According to r²SCAN+U, NpPu4O10 in I4/m has a net spin moment of 1.27 μ_B/atom.
According to r²SCAN+U+rVV10, KNiAsCl6 in P312 has a net spin moment of 0.22 μ_B/atom.
At the r²SCAN+rVV10 level, Rb2UAs2S6 in C2/m shows a net spin moment of 0.00 μ_B/atom.
At the r²SCAN+U level, MnCr2TiO6 in R3 shows a net spin moment of 0.10 μ_B/atom.
At the r²SCAN+U level, Co3Al2Si3O12 in Ia-3d shows a net spin moment of 0.00 μ_B/atom.
According to r²SCAN, VCoRh2 in P4/mmm has a net spin moment of 0.40 μ_B/atom.
At the r²SCAN level, Ta2VPd9 in P4/mmm shows a net spin moment of 0.00 μ_B/atom.
According to r²SCAN+U, Ba4CeMn3O12 in R-3m has a net spin moment of 0.00 μ_B/atom.
According to r²SCAN, NiIr in R-3m has a net spin moment of 0.00 μ_B/atom.
According to r²SCAN+rVV10, AgHg3Cl8 in P-1 has a net spin moment of 0.00 μ_B/atom.
According to r²SCAN, CoRhZnAl in F-43m has a net spin moment of 0.00 μ_B/atom.
According to r²SCAN, Y8Cu3Si3S21 in P21 has a net spin moment of 0.00 μ_B/atom.
According to r²SCAN, La7Zr in Fm-3m has a net spin moment of 0.00 μ_B/atom.
At the r²SCAN level, BaCo2Ga2 in Fddd shows a net spin moment of 0.00 μ_B/atom.
According to r²SCAN+U, Ni(VO)2(PO4)2·4H2O in I4/m has a net spin moment of 0.15 μ_B/atom.
According to r²SCAN, Rb3K2PuO6 in C2/m has a net spin moment of 0.08 μ_B/atom.
At the r²SCAN level, LaFe2Al9 in P6/mmm shows a net spin moment of 0.00 μ_B/atom.
According to r²SCAN+U, Co2ZrGe4O12 in P4/nbm has a net spin moment of 0.00 μ_B/atom.
According to r²SCAN+U, MnAu2F8 in P2_1/c has a net spin moment of 0.00 μ_B/atom.
At the r²SCAN+U level, Ce4Pu3O12 in P-1 shows a net spin moment of 0.84 μ_B/atom.
According to r²SCAN+U, Zn3Fe2O7 in Cmc2_1 has a net spin moment of 0.00 μ_B/atom.
At the r²SCAN level, CeTiAsO2 in Cmcm shows a net spin moment of 0.16 μ_B/atom.
At the r²SCAN+U level, FeAsO4 in Pmn2_1 shows a net spin moment of 0.00 μ_B/atom.
At the r²SCAN level, PuZnPO in R-3m shows a net spin moment of 0.00 μ_B/atom.